Computed values

PBEsol gives trigonal GeSi3O8 (space group P321) (P321 configuration, 12% heteroatomic pairs) an energy relative to the P3 ordering of -4.597 meV/atom.